amorphous phase of In-Ga-Zn-O with 2:3:1 cation stoichiometry, O atom (neighbours Ga at 1.81 Å (which has 4 O), Ga at 1.85 Å (3 O), In at 2.24 Å (6 O); 3.26 Å from the defect) at an O vacancy (charge 0; the missing O was bonded to 1 In and 2 Ga; nearest metals Ga at 1.7 Å, Ga at 1.8 Å, In at 2.6 Å, In at 3.2 Å and Zn at 3.5 Å), broadening = 1 eV, energy calibrated to expt. ZnO peak by r2SCAN with half a core hole (remark: such values missed their lab check; a learned potential made the glass) -> O K-edge XANES onset energy at σ = 0.25 Mb 532.14 eV, center of gravity of the O K-edge absorption from 528 to 548 eV 539.03 eV, position of the 1st of 3 absorption peaks at the O K edge 534.6 eV, O K-edge photoabsorption peak location (no. 2 of 3) 538.0 eV, oxygen K-edge NEXAFS peak position (3rd peak out of 3) 541.9 eV
amorphous In-Ga-Zn oxide (In:Ga:Zn = 5:1:6), O atom (neighbours In at 2.08 Å (which has 5 O), In at 2.17 Å (5 O), In at 2.18 Å (5 O), In at 2.32 Å (6 O)), defect-free, quenched sample 6, 1 eV broadening, energy scale calibrated to ZnO's measured peak by r2SCAN with a full core hole (remark: such values missed their lab check; a learned potential made the glass) -> O K-edge XANES onset energy at σ = 0.25 Mb 531.37 eV, center of gravity of the O K-edge absorption from 528 to 548 eV 538.56 eV, position of the 1st of 4 absorption peaks at the O K edge 532.6 eV, O K-edge photoabsorption peak location (no. 2 of 4) 534.5 eV, oxygen K-edge NEXAFS peak position (3rd peak out of 4) 540.7 eV, oxygen K-edge absorption peak energy (4th of 4 peaks) 545.9 eV
amorphous In-Ga mixed oxide with a molar In-to-Ga ratio of 2:1, O atom (neighbours Ga at 1.91 Å (which has 5 O), In at 2.04 Å (5 O), In at 2.07 Å (5 O); 3.92 Å from the defect) at an O vacancy (charge +2; the missing O was bonded to 3 In and 1 Ga; nearest metals Ga at 1.8 Å, In at 2.1 Å, In at 2.1 Å, In at 2.6 Å and Ga at 3.8 Å), broadening = 1 eV, energy calibrated to expt. ZnO peak by r2SCAN with half a core hole (remark: such values missed their lab check; a learned potential made the glass; includes a lasting rearrangement of the glass) -> O K-edge XANES onset energy at σ = 0.25 Mb 531.60 eV, center of gravity of the O K-edge absorption from 528 to 548 eV 538.80 eV, position of the 1st of 4 absorption peaks at the O K edge 534.1 eV, O K-edge photoabsorption peak location (no. 2 of 4) 537.0 eV, oxygen K-edge NEXAFS peak position (3rd peak out of 4) 539.6 eV, oxygen K-edge absorption peak energy (4th of 4 peaks) 544.0 eV
amorphous phase of In-Ga-Zn-O with 3:2:1 cation stoichiometry, O atom (neighbours Zn at 1.99 Å (which has 4 O), In at 2.16 Å (5 O), In at 2.17 Å (6 O), In at 2.46 Å (3 O); 2.4 Å from the defect) at an O vacancy (charge 0; the missing O was bonded to 3 In and 1 Ga; nearest metals In at 1.4 Å, Ga at 2.1 Å, In at 2.3 Å, In at 2.6 Å and Zn at 3.3 Å), broadening = 1 eV, energy calibrated to expt. ZnO peak by LAK with a full core hole on r2SCAN geometries (remark: such values missed their lab check; a learned potential made the glass; it may ionize in a larger cell) -> O K-edge XANES onset energy at σ = 0.25 Mb 531.23 eV, center of gravity of the O K-edge absorption from 528 to 548 eV 538.00 eV, position of the only O K-edge absorption peak 533.4 eV
amorphous Ga-Zn oxide (Ga:Zn = 5:1), O atom (neighbours Ga at 1.82 Å (which has 4 O), Ga at 1.95 Å (4 O), Zn at 1.99 Å (4 O)), defect-free, quenched sample 6, 1 eV broadening, energy scale calibrated to ZnO's measured peak by r2SCAN with half a core hole (remark: such values missed their lab check; a learned potential made the glass) -> O K-edge XANES onset energy at σ = 0.25 Mb 532.23 eV, center of gravity of the O K-edge absorption from 528 to 548 eV 539.16 eV, position of the 1st of 4 absorption peaks at the O K edge 534.9 eV, O K-edge photoabsorption peak location (no. 2 of 4) 536.6 eV, oxygen K-edge NEXAFS peak position (3rd peak out of 4) 539.3 eV, oxygen K-edge absorption peak energy (4th of 4 peaks) 546.2 eV
amorphous Ga-Zn mixed oxide with a molar Ga-to-Zn ratio of 1:1, O atom (neighbours Zn at 1.93 Å (which has 4 O), Ga at 1.95 Å (4 O), Zn at 2.07 Å (4 O), Zn at 2.16 Å (4 O)), defect-free, melt-quenched sample 8, broadened by 1 eV, energy scale aligned to the experimental peak of ZnO by r2SCAN with half a core hole (remark: such values missed their lab check; a learned potential made the glass) -> O K-edge XANES onset energy at σ = 0.25 Mb 532.30 eV, center of gravity of the O K-edge absorption from 528 to 548 eV 538.48 eV, position of the only O K-edge absorption peak 535.0 eV
amorphous phase of In-Ga-Zn-O with 1:1:4 cation stoichiometry, O atom (neighbours Zn at 1.99 Å (which has 4 O), Zn at 2.07 Å (3 O), In at 2.11 Å (5 O), In at 2.22 Å (6 O); 3.22 Å from the defect) at an O vacancy (charge 0; the missing O was bonded to 4 Zn; nearest metals Zn at 1.6 Å, Zn at 1.7 Å, Zn at 1.8 Å, Zn at 1.8 Å and Ga at 3.5 Å), broadening = 1 eV, energy calibrated to expt. ZnO peak by r2SCAN with half a core hole (remark: such values missed their lab check; a learned potential made the glass) -> O K-edge XANES onset energy at σ = 0.25 Mb 531.46 eV, center of gravity of the O K-edge absorption from 528 to 548 eV 538.62 eV, position of the 1st of 4 absorption peaks at the O K edge 533.1 eV, O K-edge photoabsorption peak location (no. 2 of 4) 535.8 eV, oxygen K-edge NEXAFS peak position (3rd peak out of 4) 540.2 eV, oxygen K-edge absorption peak energy (4th of 4 peaks) 542.4 eV
amorphous In-Zn oxide (In:Zn = 5:1), O atom (neighbours In at 2.12 Å (which has 5 O), In at 2.18 Å (5 O), In at 2.18 Å (6 O), In at 2.24 Å (6 O)), defect-free, quenched sample 5, 1 eV broadening, energy scale calibrated to ZnO's measured peak by r2SCAN with a full core hole (remark: such values missed their lab check; a learned potential made the glass) -> O K-edge XANES onset energy at σ = 0.25 Mb 531.52 eV, center of gravity of the O K-edge absorption from 528 to 548 eV 538.46 eV, position of the 1st of 2 absorption peaks at the O K edge 533.3 eV, O K-edge photoabsorption peak location (no. 2 of 2) 540.4 eV
amorphous In-Ga oxide (In:Ga = 1:2), O atom (neighbours Ga at 1.82 Å (which has 4 O), In at 2.06 Å (5 O), In at 2.12 Å (6 O)), defect-free, quenched sample 6, 1 eV broadening, energy scale calibrated to ZnO's measured peak by r2SCAN with a full core hole (remark: such values missed their lab check; a learned potential made the glass) -> O K-edge XANES onset energy at σ = 0.25 Mb 532.19 eV, center of gravity of the O K-edge absorption from 528 to 548 eV 538.44 eV, position of the 1st of 2 absorption peaks at the O K edge 535.3 eV, O K-edge photoabsorption peak location (no. 2 of 2) 536.9 eV
amorphous In$_2$O$_3$ (a-In$_2$O$_3$), O atom (neighbours In at 2.08 Å (which has 5 O), In at 2.20 Å (6 O), In at 2.29 Å (5 O), In at 2.45 Å (6 O); 2.32 Å from the defect) at an O vacancy (charge +2; the missing O was bonded to 4 In; nearest metals In at 2.5 Å, In at 2.5 Å, In at 2.5 Å, In at 2.7 Å and In at 3.5 Å), broadening = 1 eV, energy calibrated to expt. ZnO peak by r2SCAN with a full core hole (remark: such values missed their lab check; a learned potential made the glass) -> O K-edge XANES onset energy at σ = 0.25 Mb 530.67 eV, center of gravity of the O K-edge absorption from 528 to 548 eV 538.03 eV, position of the 1st of 3 absorption peaks at the O K edge 532.1 eV, O K-edge photoabsorption peak location (no. 2 of 3) 538.0 eV, oxygen K-edge NEXAFS peak position (3rd peak out of 3) 545.5 eV
amorphous In-Ga mixed oxide with a molar In-to-Ga ratio of 1:5, O atom (neighbours Ga at 1.84 Å (which has 4 O), Ga at 1.84 Å (4 O), In at 2.26 Å (6 O)), defect-free, melt-quenched sample 3, broadened by 1 eV, energy scale aligned to the experimental peak of ZnO by LAK with a full core hole on r2SCAN geometries (remark: such values missed their lab check; a learned potential made the glass) -> O K-edge XANES onset energy at σ = 0.25 Mb 532.51 eV, center of gravity of the O K-edge absorption from 528 to 548 eV 538.32 eV, position of the 1st of 2 absorption peaks at the O K edge 534.3 eV, O K-edge photoabsorption peak location (no. 2 of 2) 539.3 eV
amorphous phase of In-Ga-Zn-O with 1:3:2 cation stoichiometry, O atom (neighbours Ga at 1.83 Å (which has 4 O), Zn at 1.97 Å (4 O), In at 2.08 Å (4 O)), defect-free, melt-quenched sample 7, broadened by 1 eV, energy scale aligned to the experimental peak of ZnO by r2SCAN with half a core hole (remark: such values missed their lab check; a learned potential made the glass) -> O K-edge XANES onset energy at σ = 0.25 Mb 531.99 eV, center of gravity of the O K-edge absorption from 528 to 548 eV 538.79 eV, position of the 1st of 3 absorption peaks at the O K edge 533.6 eV, O K-edge photoabsorption peak location (no. 2 of 3) 536.9 eV, oxygen K-edge NEXAFS peak position (3rd peak out of 3) 545.0 eV
amorphous In-Zn mixed oxide with a molar In-to-Zn ratio of 1:5, O atom (neighbours Zn at 1.93 Å (which has 4 O), Zn at 2.00 Å (4 O), In at 2.10 Å (5 O), Zn at 2.16 Å (5 O); 2.53 Å from the defect) at an O vacancy (charge +2; the missing O was bonded to 3 In and 2 Zn; nearest metals In at 2.5 Å, In at 2.5 Å, Zn at 2.5 Å, In at 2.6 Å and Zn at 2.7 Å), broadening = 1 eV, energy calibrated to expt. ZnO peak by r2SCAN with half a core hole (remark: such values missed their lab check; a learned potential made the glass) -> O K-edge XANES onset energy at σ = 0.25 Mb 531.37 eV, center of gravity of the O K-edge absorption from 528 to 548 eV 538.48 eV, position of the 1st of 2 absorption peaks at the O K edge 536.8 eV, O K-edge photoabsorption peak location (no. 2 of 2) 545.6 eV
amorphous Ga-Zn mixed oxide with a molar Ga-to-Zn ratio of 1:2, O atom (neighbours Zn at 1.96 Å (which has 4 O), Zn at 2.00 Å (4 O), Zn at 2.01 Å (4 O), Zn at 2.03 Å (5 O)), defect-free, melt-quenched sample 7, broadened by 1 eV, energy scale aligned to the experimental peak of ZnO by LAK with a full core hole on r2SCAN geometries (remark: such values missed their lab check; a learned potential made the glass) -> O K-edge XANES onset energy at σ = 0.25 Mb 531.67 eV, center of gravity of the O K-edge absorption from 528 to 548 eV 538.60 eV, position of the 1st of 4 absorption peaks at the O K edge 533.6 eV, O K-edge photoabsorption peak location (no. 2 of 4) 535.6 eV, oxygen K-edge NEXAFS peak position (3rd peak out of 4) 540.0 eV, oxygen K-edge absorption peak energy (4th of 4 peaks) 542.6 eV
amorphous InGaZnO4 of low density (5.24 g/cm³), O atom (neighbours Zn at 1.91 Å (which has 3 O), Ga at 1.91 Å (3 O), Zn at 1.92 Å (4 O), Zn at 2.11 Å (4 O); 2.74 Å from the defect) at an O vacancy (charge 0; the missing O was bonded to 1 In, 1 Ga and 1 Zn; nearest metals In at 1.4 Å, Ga at 1.4 Å, Zn at 2.6 Å, Zn at 3.4 Å and Zn at 3.5 Å), 1 eV broadening, energy scale calibrated to ZnO's measured peak by LAK with a full core hole on r2SCAN geometries (remark: such values missed their lab check; a learned potential made the glass) -> O K-edge XANES onset energy at σ = 0.25 Mb 532.18 eV, center of gravity of the O K-edge absorption from 528 to 548 eV 538.72 eV, position of the 1st of 4 absorption peaks at the O K edge 535.1 eV, O K-edge photoabsorption peak location (no. 2 of 4) 537.1 eV, oxygen K-edge NEXAFS peak position (3rd peak out of 4) 541.6 eV, oxygen K-edge absorption peak energy (4th of 4 peaks) 545.0 eV
amorphous phase of In-Ga-Zn-O with 3:1:1 cation stoichiometry, O atom (neighbours Zn at 1.94 Å (which has 4 O), Zn at 1.96 Å (4 O), In at 2.09 Å (6 O), In at 2.29 Å (5 O)), defect-free, melt-quenched sample 6, broadened by 1 eV, energy scale aligned to the experimental peak of ZnO by r2SCAN with a full core hole (remark: such values missed their lab check; a learned potential made the glass) -> O K-edge XANES onset energy at σ = 0.25 Mb 531.79 eV, center of gravity of the O K-edge absorption from 528 to 548 eV 538.63 eV, position of the 1st of 4 absorption peaks at the O K edge 534.3 eV, O K-edge photoabsorption peak location (no. 2 of 4) 537.9 eV, oxygen K-edge NEXAFS peak position (3rd peak out of 4) 542.4 eV, oxygen K-edge absorption peak energy (4th of 4 peaks) 545.0 eV